First-principles data

Pd4Zn [R-3m], (01-12) surface / r2SCAN / surface energy: 1.54 J/m²
Ba3SeO6(010) slab [C2/m, monoclinic] / r2SCAN / surface energy: 0.64 J/m²
CuZrSiP(102) slab [P4/nmm, tetragonal] / r2SCAN / surface energy: 1.53 J/m²
Hf3Os [Immm], (013) surface / r2SCAN / surface energy: 2.12 J/m²
InScTe3(11-20) slab [R3m, rhombohedral] / r2SCAN / surface energy: 0.45 J/m²
ordered Hg0.2Cd0.8Te(120) slab [I-4, tetragonal] / r2SCAN / surface energy: 0.25 J/m²
BiSc2O2 [I4/mmm], (001) surface / PBEsol / surface energy: 0.90 J/m²
PtCo7Si16(331) slab [Fm-3m, cubic], spin polarisation off / r2SCAN / surface energy: 1.78 J/m²
Ba3Sb2O8(0001) slab [R-3m, rhombohedral] / r2SCAN / surface energy: 0.67 J/m²
V2AlN [P63/mmc], (20-21) surface / r²SCAN+rVV10 / surface energy: 2.26 J/m²
BiSnPd2(101) slab [Pmmn, orthorhombic] / r²SCAN+rVV10 / surface energy: 1.05 J/m²
orthorhombic perovskite ZrCaO3(121) slab / r²SCAN+rVV10 / surface energy: 1.56 J/m²
Mn2LaP2(001) slab [I4/mmm, tetragonal] / r2SCAN / surface energy: 1.03 J/m²
Lu2Co3Al [R-3m], (11-23) surface / r2SCAN / surface energy: 1.72 J/m²
Bi2SnPt3(110) slab [Cmcm, orthorhombic] / r²SCAN+rVV10 / surface energy: 0.99 J/m²
SnZrO4(010) slab [Cmmm, orthorhombic] / r²SCAN+rVV10 / surface energy: 1.52 J/m²
ZnNi4U(210) slab [F-43m, cubic] / r2SCAN / surface energy: 2.03 J/m²
CaTiB2O6(01-12) slab [R-3, rhombohedral] / r2SCAN / surface energy: 0.77 J/m²
monoclinic Sn5Cu6(112) slab / r2SCAN / surface energy: 0.83 J/m²
Zn4KSb3O12(10-11) slab [R3, rhombohedral] / r2SCAN / surface energy: 1.12 J/m²
AlMn6Ge(112) slab [P4/mmm, tetragonal] / r2SCAN / surface energy: 1.40 J/m²
CuHfGe(10-10) slab [P-62m, hexagonal] / r2SCAN / surface energy: 1.61 J/m²
AlTiHf(11-24) slab [P63/mmc, hexagonal] / r2SCAN / surface energy: 2.10 J/m²
Lu4Ba3O9(02-27) slab [R32, rhombohedral] / r2SCAN / surface energy: 1.06 J/m²